First-principles data

* BiSbSeTe2, neutral Sb monovacancy (VSb) (site 3 of 3) in a sheet, 30-atom cell: MGGAC (remark: doubtful: the cell, or its vacuum, may be too small for this result) workfunction 5.60 eV
* Ni3CuAl2(110) surface (P4/mmm, tetragonal), 8.2 Å film: PBEsol workfunction 4.81 eV
* HfTi3C2N2(11-20) surface (R3m, rhombohedral), 7.7 Å film: PBEsol workfunction 3.50 eV
* Sr2Ga3(001) surface (Cmcm, orthorhombic), 4.3 Å film: LDA workfunction 2.40 eV
* Au5Ag2 (C2/c), (001) surface, 7.5 Å film: rev-vdW-DF2 workfunction 5.05 eV
* W2Mo8Cr(001) surface (C2/m, monoclinic), 13.4 Å film: PBEsol workfunction 3.97 eV
* TaWN2(110) surface (Cmc21, orthorhombic), 4.1 Å film: r²SCAN+SOC workfunction 3.47 eV
* BaSr, (10-10) film, about 11 Å thick, with Ca for the outermost Ba: HSE06 workfunction 2.63 eV
* Y5Cu4Al (P4/mmm), (101) surface, 10.1 Å film: SG4 workfunction 3.37 eV
* MgV4GaC2(11-20) surface (P-6m2, hexagonal), 7.3 Å film: r2SCAN workfunction 3.63 eV
* Ca4Ga2Al (R-3m), (10-11) surface, 13.1 Å film: LDA workfunction 3.14 eV
* AuGa2 (Fm-3m), (111) surface, 7.0 Å film: PBEsol workfunction 4.21 eV